Relaxed structures from a DFT study of a free-standing 0.61 nm thick (001) film of PdSi (Pnma); 8 atomic layers, both faces Si-terminated and cut 0.73 Å above the next Pd layer

They can include metastable forms, forms that only their symmetry keeps from distorting, and reference structures, such as a clean host or a free molecule. Many lattices were held, and may come from another functional.

A film (4 Pd and 4 Si atoms), relaxed in PBEsol:
8
Lattice="3.4497 0 0 0 5.5894 0 0 0 20.3" pbc="T T F"
Si 0.862 4.534 7.718
Pd 2.587 2.889 8.381
Pd 2.587 0.02 8.994
Si 0.862 1.752 9.643
Si 2.587 3.838 10.657
Pd 0.862 5.57 11.306
Pd 0.862 2.701 11.919
Si 2.587 1.055 12.582

A film (4 Pd and 4 Si atoms), relaxed in r2SCAN:
8
Lattice="3.4497 0 0 0 5.5894 0 0 0 20.3" pbc="T T F"
Si 0.862 4.54 7.654
Pd 2.587 2.882 8.371
Pd 2.587 0.01 8.966
Si 0.862 1.761 9.656
Si 2.587 3.829 10.644
Pd 0.862 5.58 11.334
Pd 0.862 2.707 11.929
Si 2.587 1.05 12.646
